Simulation summary

1. Bi1 Ge2 S5 V1 (P3m1): rVV10 ΔEf -0.51 eV atom⁻¹
2. Ba3 O9 Ti2 Zr1 (P4mm), -1.2% uniaxial deformation along [100]: rigid-ion Morse (force field) (remark: doubtful) energy relative to the unstrained structure 1.402 meV per atom, uniaxial stress (tension positive) -2.833 GPa
3. N8 Pb1 Si5 (R3̄m), (0001) in-plane biaxial strain of +3%: GGA-PBEsol a-axis lattice constant 5.821 Å, c-axis lattice parameter 14.11 Å, crystallographic density Dx 5.531 g/cm3, mean NN distance 1.886 Å, shortest bond length from Pb to its first coordination sphere 2.160 Å, maximum first-shell Pb–neighbour separation r_max 2.160 Å
4. GeTiO4 (Pmn21): LDA ΔEf -2.69 eV atom⁻¹